In substituted at the Ta position in non-crystalline Ta36Si14N50, average over sites by RPBE on r2SCAN geometries (remark: not checked against measurements; a learned potential made the glass; some hops differ from the host atom's; only 1 site gave a value; sites were chosen for an easy hop of the host's atom) → binding energy to a neighbouring Ta vacancy (positive if they attract) 0.94 eV
Na substituted at the Ta position in non-crystalline Cu50Ta50, average over sites by RPBE on r2SCAN geometries (remark: not checked against measurements; a learned potential made the glass; some hops differ from the host atom's; only 1 site gave a value; sites were chosen for an easy hop of the host's atom) → binding energy to a neighbouring Ta vacancy (positive if they attract) 1.31 eV
Nb on Ta's site in amorphous Ru50Ta50, mean over sites by RPBE on r2SCAN geometries (remark: not checked against measurements; a learned potential made the glass; only 2 sites gave a value; sites were chosen for an easy hop of the host's atom) → binding energy to a neighbouring Ta vacancy (positive if they attract) 0.01 eV, barrier to hop into a neighbouring Ta vacancy 0.74 eV
Na substituted at the Ta position in non-crystalline Ru37Ta37N26, average over sites by r²SCAN (remark: not checked against measurements; a learned potential made the glass; only 2 sites gave a value; sites were chosen for an easy hop of the host's atom) → binding energy to a neighbouring Ta vacancy (positive if they attract) -0.47 eV
Mo substituted at the Ta position in non-crystalline Ta4N5, average over sites by PBEsol on r2SCAN geometries (remark: not checked against measurements; a learned potential made the glass; sites were chosen for an easy hop of the host's atom) → binding energy to a neighbouring Ta vacancy (positive if they attract) -0.31 eV
Au substituted at the Ta position in non-crystalline Ta4N5, average over sites by RPBE on r2SCAN geometries (remark: not checked against measurements; a learned potential made the glass; some hops differ from the host atom's; only 2 sites gave a value; sites were chosen for an easy hop of the host's atom) → binding energy to a neighbouring Ta vacancy (positive if they attract) -0.71 eV
Rh substituted at the Ta position in non-crystalline Cu50Ta50, average over sites by PBEsol on r2SCAN geometries (remark: not checked against measurements; a learned potential made the glass; only 2 sites gave a value; sites were chosen for an easy hop of the host's atom) → binding energy to a neighbouring Ta vacancy (positive if they attract) -0.35 eV, barrier to hop into a neighbouring Ta vacancy 0.88 eV
Ru substituted at the Ta position in non-crystalline Ta4N, average over sites by PBEsol on r2SCAN geometries (remark: not checked against measurements; a learned potential made the glass; some hops differ from the host atom's; sites were chosen for an easy hop of the host's atom) → binding energy to a neighbouring Ta vacancy (positive if they attract) -0.25 eV, activation energy of the vacancy hop relative to Ta's own (barrier difference less binding) 0.85 eV
Cu substituted at the Ta position in non-crystalline TaC, average over sites by RPBE on r2SCAN geometries (remark: not checked against measurements; a learned potential made the glass; some hops differ from the host atom's; only 1 site gave a value; sites were chosen for an easy hop of the host's atom) → binding energy to a neighbouring Ta vacancy (positive if they attract) 0.11 eV
Rh substituted at the Ta position in non-crystalline Ta40W35Si25, average over sites by r²SCAN (remark: not checked against measurements; a learned potential made the glass; only 2 sites gave a value; sites were chosen for an easy hop of the host's atom) → binding energy to a neighbouring Ta vacancy (positive if they attract) -0.04 eV, barrier to hop into a neighbouring Ta vacancy 0.84 eV, activation energy of the vacancy hop relative to Ta's own (barrier difference less binding) -0.06 eV
Ir substituted at the Ta position in non-crystalline Ta4N5, average over sites by PBEsol on r2SCAN geometries (remark: not checked against measurements; a learned potential made the glass; some hops differ from the host atom's; sites were chosen for an easy hop of the host's atom) → binding energy to a neighbouring Ta vacancy (positive if they attract) -0.84 eV, activation energy of the vacancy hop relative to Ta's own (barrier difference less binding) 0.61 eV
Cu substituted at the Ta position in non-crystalline TaB2, average over sites by RPBE on r2SCAN geometries (remark: not checked against measurements; a learned potential made the glass; some hops differ from the host atom's; sites were chosen for an easy hop of the host's atom) → binding energy to a neighbouring Ta vacancy (positive if they attract) 0.04 eV